{"formula": "monoclinic ordered TiSi₀.₅Ge₀.₅", "sg": "C2/m", "case": "(100)-oriented surface, thickness t = 6.5 Å", "xc": "GGA-PBEsol", "density of states within about 0.2 eV of the Fermi energy [states/eV per atom]": 0.695}
{"formula": "Si", "sg": "Ia-3", "case": "(110) surface, 11.8 Å film, hydrogen-capped", "xc": "GGA-PBE", "film thickness t between the outermost non-hydrogen atom centers [angstrom]": 11.54, "closest contact distance among atoms other than hydrogen [angstrom]": 2.316}
{"formula": "monoclinic Hf₃S₅Se", "sg": "Cm", "case": "2D form, 1L nanosheet", "xc": "PBE+D3(BJ)", "avg. NN distance rNN [angstrom]": 2.555, "geometric thickness (center to center of the outermost atoms) [angstrom]": 3.114, "cell parameter a [angstrom]": 3.636, "b-axis length [angstrom]": 18.87}
{"formula": "hexagonal PtTe", "sg": "P6₃/mmc", "case": "(101̄0)-oriented surface, thickness t = 14.6 Å", "xc": "r²SCAN", "density of states within about 0.2 eV of the Fermi energy [states/eV per atom]": 0.509}
{"formula": "tetragonal Ni₆GeAl", "sg": "P4/mmm", "xc": "GGA-PBE", "cell volume per atom [Å³ per atom]": 11.4}
{"formula": "tetragonal tungsten disilicide", "case": "neutral Si(W) defect, supercell size: 27 atoms, chemical potential limit: W-rich", "xc": "PET-OMat-S (machine-learned potential)", "E_f [eV]": 4.84}
{"formula": "triclinic Sn₆Ge₃Si₅", "sg": "P1", "case": "Mg(Sn) defect (site 5 of 6), 1 out of 12", "xc": "r²SCAN", "cell parameter a [angstrom]": 4.053, "b-axis length [angstrom]": 9.663, "c-axis lattice parameter [angstrom]": 10.33, "doped-site bond distance d_avg, averaged over the 4 nearest neighbours [angstrom]": 2.738, "relative change in volume per atom [%]": -1.028}
{"formula": "Pb2STe", "sg": "P3m1", "case": "(11-20) surface, 8.6 Å film", "xc": "GGA-PBEsol", "EA [eV]": 3.91}
{"formula": "O3-NaRuO₂", "xc": "GGA-PBE", "net magnetic moment μ [μB/atom]": 0.25}
{"formula": "15R-zinc sulfide", "case": "(112̄0)-oriented surface, thickness t = 7.6 Å", "xc": "HSE06+D4", "EA [eV]": 3.02, "expt.": "ZnS (zincblende, F-43m): electron affinity 3.9 eV"}
{"formula": "cubic silver oxide", "sg": "Pn3̄m", "case": "(111)-oriented surface, thickness t = 11.1 Å", "xc": "r²SCAN", "surface formation energy [J/m2]": 0.65}
{"formula": "MnP-type palladium monogermanide", "case": "(010)-oriented surface, thickness t = 7.2 Å", "xc": "r²SCAN", "density of states within about 0.4 eV of the Fermi energy [states/eV per atom]": 0.413}
{"formula": "Hf3SnSe2S6", "sg": "C2/m", "case": "sheet, 2 layers", "xc": "GGA-PBE", "calculated bandgap [eV]": 0.00}
{"formula": "trigonal TiSnSe₄", "sg": "P3m1", "case": "As(Se) defect (site 3 of 4), 1 out of 16", "xc": "PBE+D3(BJ)", "remark": "doubtful", "substitutional energy [eV]": 1.43}
{"formula": "Ti2Pt2GeSi", "sg": "R3m", "case": "(11-20) surface, 8.3 Å film", "xc": "AM05", "ionisation energy [eV]": 3.85}
{"formula": "tetragonal ScSnSe₂I", "sg": "I4̄m2", "xc": "GGA-PBE", "cell parameter a [angstrom]": 4.505, "c-axis lattice parameter [angstrom]": 16.86}
{"formula": "cotunnite-type CaH2", "sg": "Pnma", "case": "Bi substituting for Ca, 1 in 8", "xc": "PBE+D3(BJ)", "remark": "doubtful: it includes the strain energy of another functional's geometry", "substitutional energy [eV]": 4.73}
{"formula": "LuScSi2O7", "sg": "C2", "case": "neutral Si vacancy, 33-atom cell", "xc": "GGA-PBEsol", "calculated largest gap near EF [eV]": 3.892}
{"formula": "trigonal Mo₄SSe₃Te₄", "sg": "P3m1", "case": "Sb(Te) defect (site 4 of 4), 1 out of 12", "xc": "LDA", "remark": "doubtful: it includes the strain energy of another functional's geometry", "substitutional energy [eV]": 1.01}
{"formula": "BN", "sg": "F-43m", "case": "Si substituting for N, 1 in 27", "xc": "HSE", "calculated largest gap near EF [eV]": 2.780, "calculated E_LUMO − E_HOMO [eV]": 0.000, "maximum spin magnetic moment on a single atom [μB]": 0.197, "expt.": "undoped BN (zincblende, F-43m): band gap 6.4 eV (300 K, indirect)"}
{"formula": "FeNiCl4", "sg": "C2/m", "xc": "rev-vdW-DF2", "cell parameter a [angstrom]": 11.63, "b-axis length [angstrom]": 3.469, "c-axis lattice parameter [angstrom]": 6.057, "mass density [g/cc]": 3.539, "avg. NN distance rNN [angstrom]": 2.407, "β (conventional cell) [°]": 100.2}
{"formula": "trigonal ordered MoSe₀.₂₅Te₁.₇₅", "sg": "P3m1", "case": "neutral V(Mo) defect (site 4 of 4), supercell of 36 atoms", "xc": "r²SCAN", "remark": "doubtful", "cell spin magnetic moment [μB]": 0.396, "maximum spin magnetic moment on a single atom [μB]": 0.051}
{"formula": "Ni2PAs", "sg": "C2/m", "xc": "GGA-PBEsol", "cell volume per atom [Å³ per atom]": 13.0}
{"formula": "Ti2Ag", "sg": "I4/mmm", "xc": "GGA-PBE", "density of states within about 0.2 eV of the Fermi energy [states/eV per atom]": 0.724, "average Fermi velocity [10⁵ m/s]": 3.327}